## rhombohedral zinc indium sulfide
PET-MAD-S 1.6+D3(BJ) (machine-learned potential) results
energy of formation: -0.85 eV/atom